DFT results

crystal & system & method & remark & result \\
\hline
hexagonal GaN (P63mc) with Sn substituting for 2.78% of the N atoms (1.2×10²¹ cm⁻³) & periodic dopants in the neutral charge state, lattice vectors of the r2SCAN-relaxed undoped host, spin-orbit effects omitted & LAK on r2SCAN geometries & not checked against measurements & theoretical mean in-gap impurity-band position ⟨EIB⟩ − E_VBM (majority spin) 1.36 eV; theoretical lower edge of the spin-up (majority) impurity band in the bandgap relative to EV 0.93 eV; theoretical energy above Ev of the top of the majority-spin impurity band in the band gap 1.75 eV; filling fraction of the dopant-induced majority-spin band in the gap 100 %; fraction of the majority-spin in-gap impurity band localized on Sn 35 %; degree of localisation of the majority-spin in-gap impurity band on the atoms neighbouring Sn 23 % \\
Be-doped 4H-SiC (P6₃mc, 1.56% of C sites substituted, 7.6×10²⁰ cm⁻³) & r2SCAN cell dimensions of the dopant-free crystal, periodic neutral dopants, k site 4-fold coordinated by Si, local point group 3m, spin-orbit effects excluded & LAK on r2SCAN geometries & not checked against measurements; another form is close in energy, and other methods may prefer it; the valence band edge is ill-defined & theoretical mean in-gap impurity-band position ⟨EIB⟩ − E_VBM (majority spin) 0.50 eV; theoretical lower edge of the spin-up (majority) impurity band in the bandgap relative to EV 0.15 eV; theoretical energy above Ev of the top of the majority-spin impurity band in the band gap 0.79 eV; filling fraction of the dopant-induced majority-spin band in the gap 100 %; fraction of the majority-spin in-gap impurity band localized on Be 24 %; degree of localisation of the majority-spin in-gap impurity band on the atoms neighbouring Be 26 % \\